Simulation summary

Task: estimate the HSE06 hybrid DFT result for monoclinic Pb<sub>7</sub>Se<sub>5</sub>Te<sub>2</sub> (C2/m).
Answer: calculated maximum bandgap in the neighbourhood of the Fermi energy 0.685 eV and calculated energy separation between the highest filled and lowest empty states 0.685 eV

Q: What does HSE03 give for a (10-10)-oriented surface of hexagonal GdCuCd (P-62m) (19.2 Å thick)?
A: The magnetic moment is 2.62 μB per atom.

Q: What does r2SCAN+rVV10 give for neutral V<sub>S</sub> (site 2 of 4) in monoclinic manganese disulfide (Pm) (24-site supercell)?
A: The density of states N(E) averaged over approximately E<sub>F</sub> ± 0.4 eV is 0.183 states/eV per atom.

Q: What does r2SCAN+rVV10 give for the (001) surface of LuPO4 (I41/a) (13.7 Å film)?
A: The E<sub>vac</sub> − E<sub>CBM</sub> is 1.90 eV.

Q: What does mTASK give for monoclinic samarium tantalate (P2/c)?
A: The maximum site-projected spin moment is 4.916 μB.

Q: What does HSE06 hybrid DFT give for a thin (100)-oriented layer of K<sub>2</sub>CdSiTe<sub>4</sub> (approximately 13 Å thick, indexed in the unit cell of the ordered structure)?
A: The calculated smallest valence-to-conduction band gap at the same k-point is 2.139 eV.

Q: What does HSE06 hybrid DFT give for a (110) film of ScHf3Pt2 (about 8 Å thick (on the ordered crystal's own axes), with Ti for the outermost Sc)?
A: The calculated energy band gap is 0.00 eV.

Task: estimate the vdW-DF2 result for Bi<sub>Sb</sub> in orthorhombic Mg<sub>2</sub>InSbN<sub>4</sub> (Pmn2<sub>1</sub>) (1 in every 4 substituted).
Answer: calculated maximum bandgap in the neighbourhood of the Fermi energy 1.013 eV and calculated energy separation between the highest filled and lowest empty states 1.013 eV

Q: What does GGA-PBEsol give for Pd<sub>Co</sub> in tetragonal MgY<sub>2</sub>CoC (P4/mmm) (1 in every 6 substituted)?
A: The density of states N(E) averaged over approximately E<sub>F</sub> ± 0.4 eV is 0.627 states/eV per atom.

Q: What does r2SCAN meta-GGA give for a (10-10)-oriented surface of trigonal IrPt<sub>2</sub> (P-3m1) (7.2 Å thick)?
A: The specific surface energy is 2.08 J m⁻².

Q: What does AM05 give for trigonal SrMgZn<sub>2</sub>Ge<sub>2</sub> (P-3m1)?
A: The density of states N(E) averaged over approximately E<sub>F</sub> ± 0.4 eV is 0.204 states/eV per atom.

Q: What does r2SCAN meta-GGA give for the (11-20) surface of CsScGeBr6 (P312) (10.5 Å film)?
A: The average nearest-neighbor distance ⟨d<sub>NN</sub>⟩ is 2.694 Å, the separation of the film's two opposite outermost atomic planes is 10.67 Å and the separation of the closest pair of atoms is 2.450 Å.

Q: What does r2SCAN+D3(BJ) give for a 2D sheet of monoclinic HfTiS<sub>2</sub>Se<sub>2</sub> (Pm) (1-layer)?
A: The calculated energy band gap is 0.43 eV.

Q: What does rev-vdW-DF2 give for Ge substituting for Pb (site 1 of 3) in Pb4Sn4Se3Te5 (Cm) (1 in 8) (remark: doubtful: it includes the strain energy of another functional's geometry)?
A: The substitution energy is 0.74 eV.

Q: What does r2SCAN+rVV10 give for a neutral N vacancy in Fe7GaN2 (Fm-3m) (40-atom cell) (remark: doubtful)?
A: The total spin moment m<sub>s</sub> of the cell is 71.61 μB.

Q: What does HISS+SOC give for the (010) surface of K2HgSeTe (P21/m) (9.1 Å film) (remark: doubtful: it includes the strain energy of another functional's geometry)?
A: The specific surface energy is 0.25 J m⁻².